Simulation summary

| formula | system | theory | remark | log10 of the rate constant of the reaction from the adsorbed state in s⁻¹ (250 °C) |
|---|---|---|---|---|
| a-SiO2 slab with 4.1 surface OH per nm² | reaction [C5H9O2]* + HfCp(NMe2)3 → NMe2* + [C5H9O2]Hf(C5H5)(NMe2)2 (HfCp(NMe2)3 = (cyclopentadienyl)tris(dimethylamido)hafnium) at a full inhibitor layer of pivalic acid (bound by tBuCOOH + OH* → C5H9O2* + H2O; 2.8 per nm²), less one molecule per cell,, supercell area 1.45 nm², p_gas = 10 Pa | transition-state theory on HSE06-D3(BJ)//r2SCAN+rVV10 | not checked against measurements; from a constrained structure, not a true saddle; one patch of a glass that a learned potential made; the slab has a lower form; with estimated vibrations | -8.8 |
| a-Ta2O5 slab with 4.7 surface OH per nm² | reaction O-H* + Hf(NMe2)4 → O-Hf(NMe2)3* + HNMe2 (Hf(NMe2)4 = tetrakis(dimethylamido)hafnium) at a full inhibitor layer of butylphosphonic acid (bound by BuPO3H2 + OH* → PC4H10O3* + H2O; 4.7 per nm²), less one molecule per cell,, supercell area 1.27 nm², p_gas = 10 Pa | transition-state theory on optB88-vdW//r2SCAN+rVV10 | not checked against measurements; a lower path may exist; from a constrained structure, not a true saddle; one patch of a glass that a learned potential made; the reference layer relaxed to a lower form; the slab has a lower form; with estimated vibrations | -39.4 |
| Co native oxide surface model: wurtzite CoO(0001), 5.7 OH/nm², all bridging | reaction [C6H6N]* + Ru(EtCp)2 → EtCp* + [C6H6N]Ru(EtCp) (Ru(EtCp)2 = bis(ethylcyclopentadienyl)ruthenium) at a full inhibitor layer of aniline (bound by aniline + OH* → C6H6N* + H2O; 3.6 per nm²), less one molecule per cell,, supercell area 1.40 nm², p_gas = 10 Pa | transition-state theory on optB88-vdW//r2SCAN+rVV10 | not checked against measurements; from a constrained structure, not a true saddle; this method nearly closes the oxide's gap; with estimated vibrations | -16.5 |
| amorphous Al2O3 with 7.2 OH per nm² | reaction Si(nBu)(OH)3 → C4H11O3Si* + H* (by O-H scission; Si(nBu)(OH)3 = butyltrihydroxysilane), 1.11 nm² cell, gas at 10 Pa | transition-state theory on HSE06-D3(BJ)//r2SCAN+rVV10 | r2SCAN+rVV10 missed its lab check on sticking probabilities; crowded by its periodic images; one patch of a glass that a learned potential made; the slab has a lower form | 9.1 |
| bare Cu(111) | reaction [C6H13S]* + HfCl4 → Cl* + [C6H13S]HfCl3 at a full inhibitor layer of hexanethiol (bound by HexSH → C6H13S* + ½ H2; 6.1 per nm²), 1.48 nm² cell, gas at 10 Pa | transition-state theory on optB88-vdW//r2SCAN+rVV10 | not checked against measurements; from a constrained structure, not a true saddle; with estimated vibrations | -23.3 |
| amorphous TiO2 with 4.1 OH per nm² | reaction RuCp2 → Ru(C5H5)* + C5H5* (RuCp2 = bis(cyclopentadienyl)ruthenium), 1.46 nm² cell, gas at 10 Pa | transition-state theory on HSE06-D3(BJ)//r2SCAN+rVV10 | r2SCAN+rVV10 missed its lab check on sticking probabilities; a higher saddle may lie on the way; one patch of a glass that a learned potential made; the saddle covers only part of the step; with estimated vibrations | -12.5 |
| amorphous Si2N2O with 1.7 NH2, 3.4 OH and 3.4 NH per nm² | reaction aniline → NHPh* + H* (by N-H scission, opening one of the surface's Si-N bonds), 1.18 nm² cell, gas at 10 Pa | transition-state theory on optB88-vdW//r2SCAN+rVV10 | r2SCAN+rVV10 missed its lab check on sticking probabilities; its edge-sharing tetrahedra may be unusually reactive; one patch of a glass that a learned potential made; the slab has a lower form; with estimated vibrations | -3.2 |
| OH-terminated a-WO3 (4.1 OH/nm²) as a model for tungsten native oxide | reaction [C4H9O3P]H* + Ru(EtCp)2 → [C4H9O3P]Ru(EtCp)* + EtCpH (Ru(EtCp)2 = bis(ethylcyclopentadienyl)ruthenium) at a full inhibitor layer of butylphosphonic acid (bound by BuPO3H2 + OH* → PC4H10O3* + H2O; 1.4 per nm²), less one molecule per cell,, supercell area 1.46 nm², p_gas = 10 Pa | transition-state theory on rev-vdW-DF2//r2SCAN+rVV10 | not checked against measurements; one patch of a glass that a learned potential made; with estimated vibrations | -8.5 |
| OH- and NH-terminated β-Si3N4(0001) (6.0 OH/nm², 6.0 NH/nm²) | reaction O-H* + Ru(tmm)(CO)3 → O-Ru(CO)3(tmm·H)* (Ru(tmm)(CO)3 = tricarbonyl(trimethylenemethane)ruthenium) at a full inhibitor layer of bis(dimethylamino)dimethylsilane (bound by SiMe2(NMe2)2 + H* → SiC4H12N* + C2H7N; 2.0 per nm²), supercell area 1.50 nm², p_gas = 10 Pa | transition-state theory on rev-vdW-DF2//r2SCAN+rVV10 | not checked against measurements; a structure isn't fully relaxed; from a constrained structure, not a true saddle; the slab has a lower form; with estimated vibrations | -26.9 |
| clean tungsten (110) surface | reaction SiH2(NEt2)2 → SiH(NEt2)2* + H* (SiH2(NEt2)2 = bis(diethylamino)silane) at a full inhibitor layer of (dimethylamino)trimethylsilane (bound by SiMe3(NMe2) → SiC5H14N* + ½ H2; 2.0 per nm²), supercell area 1.48 nm², p_gas = 10 Pa | transition-state theory on rev-vdW-DF2//r2SCAN+rVV10 | not checked against measurements; from a constrained structure, not a true saddle; the inhibitors move aside, over an unknown barrier; the top may be a constrained point on the way into the layer; with estimated vibrations | 5.4 |
| a-HfO2 slab with 6.7 surface OH per nm² | reaction O-H* + HfCpCl3 → O-Hf(C5H5)Cl2* + HCl (HfCpCl3 = trichloro(cyclopentadienyl)hafnium), supercell area 1.19 nm², p_gas = 10 Pa | transition-state theory on ωB97M-V//r2SCAN+rVV10 | r2SCAN+rVV10 missed its lab check on sticking probabilities; from a constrained structure, not a true saddle; one patch of a glass that a learned potential made; with estimated vibrations | -0.3 |
| bare Ru(0001) | reaction Hf(MeCp)2Me(OMe) → Hf(MeCp)2(OMe)* + Me* (Hf(MeCp)2Me(OMe) = methoxo(methyl)bis(methylcyclopentadienyl)hafnium) at a full inhibitor layer of (dimethylamino)trimethylsilane (bound by SiMe3(NMe2) → SiC5H14N* + ½ H2; 1.9 per nm²), 1.57 nm² cell, gas at 10 Pa | transition-state theory on rev-vdW-DF2//r2SCAN+rVV10 | not checked against measurements; from a constrained structure, not a true saddle; the inhibitors move aside, over an unknown barrier; the top may be a constrained point on the way into the layer; with estimated vibrations | -0.3 |